compound  space group  system  theory  remark  result
delafossite CoO₂Pd  R3̄m  substitutional As impurity at the O site (AsO), sublattice concentration 1/14  LDA+U  doubtful  mean density of states in a window of roughly ±0.4 eV centred on EF 0.326 states/eV per atom
monoclinic Bi₂CoHf₄  C2/c  substitutional Ru impurity at the Co site (RuCo), sublattice concentration 1/4  r2SCAN+rVV10  -  mean density of states in a window of roughly ±0.4 eV centred on EF 0.674 states/eV per atom
SrPdAg4  P-6m2  neutral Ag-on-Pd antisite, 36-atom cell  HSE03  -  mean density of states in a window of roughly ±0.4 eV centred on EF 0.289 states/eV per atom
Hf12ZrAl3  P4/mmm  neutral Al-on-Hf antisite (site 4 of 5), 32-atom cell  DFT (r2SCAN)  -  mean density of states in a window of roughly ±0.4 eV centred on EF 0.905 states/eV per atom
monoclinic Al₅TaZn₂  C2/m  substitutional Hf impurity at the Ta site (HfTa), sublattice concentration 1/4  vdW-DF-cx  -  mean density of states in a window of roughly ±0.4 eV centred on EF 0.362 states/eV per atom
tetragonal AuGeZr₄  P4/mcc  substitutional Bi impurity at the Ge site (BiGe), sublattice concentration 1/4  DFT-PBEsol  -  mean density of states in a window of roughly ±0.4 eV centred on EF 0.907 states/eV per atom
Hf7TiSn4  C2/m  -  optB88-vdW  -  mean density of states in a window of roughly ±0.4 eV centred on EF 0.706 states/eV per atom
Ti3VO6  Pm  -  DFT (LDA)  -  mean density of states in a window of roughly ±0.4 eV centred on EF 0.454 states/eV per atom; highest spin moment of any atom 0.000 μ_B
Cu3Au-type Pt₃Ti  -  substitutional Be impurity at the Pt site (BePt), sublattice concentration 1/24  HSE12s  -  mean density of states in a window of roughly ±0.4 eV centred on EF 0.569 states/eV per atom
hexagonal Au₃Zn  P6̄m2  substitutional Cd impurity at the Zn site (CdZn), sublattice concentration 1/9  DFT (LDA)  doubtful  mean density of states in a window of roughly ±0.4 eV centred on EF 0.379 states/eV per atom
G-phase Al₁₂Mn  -  substitutional vanadium impurity at the Mn site, sublattice concentration 1/4  DFT (r2SCAN)  -  mean density of states in a window of roughly ±0.4 eV centred on EF 0.320 states/eV per atom
monoclinic Al₈HfSc₃  Cm  -  vdW-DF-cx  -  mean density of states in a window of roughly ±0.4 eV centred on EF 0.492 states/eV per atom
HfZr3Sb2P2  P3m1  Br substituting for P (next to 3 Hf and 3 Zr), 1 in 8  TM  -  mean density of states in a window of roughly ±0.4 eV centred on EF 0.295 states/eV per atom
rhombohedral Fe₉HfW₂  R3̄m  neutral vacant W site (VW), 36-site supercell  r2SCAN+rVV10  -  mean density of states in a window of roughly ±0.4 eV centred on EF 0.666 states/eV per atom; spin polarization ratio near the Fermi energy 0.86 %; total spin magnetic moment of the cell 58.93 μ_B; highest spin moment of any atom 2.571 μ_B
trigonal Au₂Bi₃Cu₄Sn₃  P3m1  substitutional Ag impurity at the Au site (AgAu) (next to 6 Bi and 2 Cu), sublattice concentration 1/6  DFT (r2SCAN)  -  mean density of states in a window of roughly ±0.4 eV centred on EF 0.405 states/eV per atom
cubic BaO₃Sc  Pm3̄m  substitutional In impurity at the Sc site (InSc), sublattice concentration 1/8  DFT-PBEsol  -  mean density of states in a window of roughly ±0.4 eV centred on EF 0.932 states/eV per atom